DFT results

formula & space group & case & functional & remark & result \\
\hline
In on S's site in free-standing monolayer 2H-WS2 & - & - & HSE06 hybrid DFT & a lower bound, as the guest's own compounds aren't counted; not checked against measurements & uncharged-defect formation energy (W-rich, μ_In from solid In) 2.03 eV; uncharged-defect formation energy (S-rich, μ_In from solid In) 3.41 eV \\
dissociation of BH$_3$(NH$_3$) into BH$_2$(NH$_3$) and H in the gas phase & - & - & CCSD(T)//ωB97X-D3(BJ) & not checked against measurements & bond dissociation energy at 0 K 4.33 eV \\
amorphous In-Ga-Zn-O (In:Ga:Zn = 5:1:3) & - & O atom (neighbours Ga at 1.84 Å (which has 4 O), Zn at 1.94 Å (4 O), In at 2.08 Å (5 O); 3.46 Å from the defect) at an O vacancy (charge +2; the missing O was bonded to 3 In and 1 Zn; nearest metals Zn at 2.1 Å, In at 2.5 Å, In at 2.8 Å, In at 2.9 Å and Zn at 3.2 Å) & LAK on r2SCAN geometries & such values missed their lab check; a learned potential made the glass; includes a lasting rearrangement of the glass & nuclear quadrupole coupling constant C_Q of ¹⁷O 3.03 MHz; electric field gradient asymmetry parameter 0.16 \\
amorphous In-Ga-Zn-O (In:Ga:Zn = 4:1:1) & - & In atom (with a share of the trapped electrons; neighbours O at 2.16, 2.22, 2.25, 2.27 and 2.61 Å; nearest metal In at 2.73 Å; 5.83 Å from the defect) at an O vacancy holding one H (charge -1; as H on metal; the missing O was bonded to 3 In and 1 Zn; nearest metals Zn at 1.6 Å, In at 2.1 Å, In at 2.2 Å, In at 3.6 Å and In at 3.7 Å) & r2SCAN meta-GGA & not checked against measurements; a learned potential made the glass; it may ionize in a larger cell; metals trap two of the electrons, and in HSE06 such forms are almost never as stable as charge +1; includes a lasting rearrangement of the glass; without the cell's charged background, about 0.2 eV higher per unit of positive charge; with the core hole its sign may differ & ΔE$_B$(In 1s, initial state) with respect to the pristine-film In average 0.34 eV; ΔE$_B$(In 1s, initial state) with respect to the same site in the defect-free cell -0.26 eV \\
(Y_Zr, V_O) defect pair at the 180° domain wall parallel to (100) in the polar orthorhombic Pca2₁ phase of ZrO$_2$ & - & with the tetragonal pattern reversed and the polar layers in register, charge +1, defect at (0, 0, 0) and (-0.25, -0.25, 0.25) of the non-polar parent's cell, 3-fold O site, one defect per 51 Å² of wall & r2SCAN+rVV10 & - & minimum Y bond length at the lowest-energy domain-wall site 2.18 Å; Y Bader charge at the energetically favored wall site 2.23 e; shortest bond length of Y in the energetically favored domain 2.19 Å; Q$_B$(Y), lower-energy domain 2.22 e \\
Ru(0001) with a quarter monolayer of atomic oxygen adsorbed at hcp hollows in a (2×2) arrangement & - & C atom (in C6H6, which has no bond to the surface; bonded to H and 2 C; one of 6 alike) of reacted Mo(C6H6)2 (split into C6H6Mo (on O and Ru) and C6H6 (with no bond to the surface)), adsorbed at an areal density of 0.99/nm² & RPBE ΔSCF on r2SCAN+rVV10 geometries & not checked against measurements; other products may be lower; a charge-transfer final state, so the main line may lie higher & core-level C 1s binding-energy shift (relative to C bonded to H, 2 C and Mo in gaseous Mo(C6H6)2, after adding the adsorbate-free surface's work function) -0.49 eV \\
Si–H bond cleavage in the silicon cluster model SiH(SiH$_3$)$_2$-H by OH⁻ in aqueous solution & - & microsolvated by 4 extra waters, 1 mol/L etchant, associative route & ωB97M-V/C-PCM//B3LYP-D4 & this method missed its lab check & Gibbs free energy of association of the separated reactants into the reactant complex at 25 °C 37.4 kJ/mol; ΔG of TS1 for Si-O bond formation at 25 °C with respect to the separate reactants 41.9 kJ/mol; free-energy difference at 25 °C (first intermediate, an adduct, minus separated reactants) 35.1 kJ/mol; ΔG of TS2 vs. separated reactants (Si–H cleavage, 25 °C) 69.0 kJ/mol; ΔG(separated reactants → Int2) at 25 °C, with the bond cleaved and a new substituent on the central atom 58.4 kJ/mol; Gibbs free energy of the product complex relative to the separated reactants at 25 °C -56.9 kJ/mol \\
H/Si(111) (initially one H atop each surface Si) with 7.8 × 10¹⁴ cm⁻² of the H replaced by Cl & - & recoil ejection of Cl from the surface, topmost Cl, bonded to 1 surface Si atom, initial velocity along the outward normal, 1.15 nm² supercell, T = 0 K & RPBE on r2SCAN geometries & the same calculation in r2SCAN missed its lab check on differences between elements' cohesive energies & neutral Cl removal energy at frozen geometry 3.68 eV \\
gas-phase dissociative ionization e⁻ + MoMe3 → MoMe2 + CH3⁺ + 2 e⁻ & - & - & PBE0-D3(BJ)//ωB97X-D3(BJ) & not checked against measurements & 0 K thermochemical threshold energy 12.44 eV \\
SiBr$_3$I* → SiBr$_2$I* + Br* on Si-terminated TiSi(210) (b < c < a) & - & - & harmonic transition-state theory on optB88-vdW//rev-vdW-DF2 & the same calculation in rev-vdW-DF2 missed its lab check on barriers; it probably has a faster way to split; no saddle, as the path falls straight to the products & log10 of the forward rate coefficient in s⁻¹ at 200 °C 13.0; log10 of the forward rate coefficient in s⁻¹ at 300 °C 13.1; log10 of the forward rate coefficient in s⁻¹ at 400 °C 13.1; log10 of the reverse rate constant in s⁻¹ at 300 °C, per site at unit coverages -4.8; reactive sticking coefficient at 300 °C (log10) 0.0 \\
sublimation Zn2(C7H16NO)2(Et)2(s) → Zn2(C7H16NO)2(Et)2(g) (C7H16NO has SMILES CN(C)CCC(C)(C)[O-]) & - & molecular solid crystallizing in P21/c, primitive cell containing 2 formula units & rev-vdW-DF2 & this method missed its lab check on differences between like compounds; this functional's sublimation energies depend on the pseudopotentials & energy of sublimation in the static-lattice approximation 129.7 kJ/mol; ΔH$_{subl}$ at T = 298 K 126.1 kJ/mol; ΔE (crystal → unrelaxed gas-phase molecules) 132.7 kJ/mol; single-molecule energy change on optimisation in vacuo from the solid-state geometry -3.0 kJ/mol \\
A15 Mo3Al & Pm-3n & r2SCAN structure & LAK + Boltzmann transport with a constant mean free path & the same calculation in r2SCAN missed its lab check; the mean Hall coefficient's sign depends on the scattering that is assumed & ordinary R$_H$ (295 K, B → 0) -2.06 ×10⁻¹⁰ m³/C \\